DFT results

Compound & Symmetry & Functional & Result \\
\hline
Ba3Pt8Cu & R3m & DFT-r2SCAN & density of states at the Fermi level with spin-orbit coupling 0.60 per eV per atom \\
TlTe2O6 & Fd-3m & DFT-r2SCAN & density of states at the Fermi level with spin-orbit coupling 0.03 per eV per atom \\
CoFeTi$_{2}$Sb$_{2}$ & #115 & DFT-r2SCAN & density of states at the Fermi level with spin-orbit coupling 0.33 per eV per atom \\
Pt$_{7}$Ni$_{4}$Fe & #2 & DFT-r2SCAN & density of states at the Fermi level with spin-orbit coupling 0.87 per eV per atom; E$_{coh}$ (SOC) 5.04 eV atom⁻¹ \\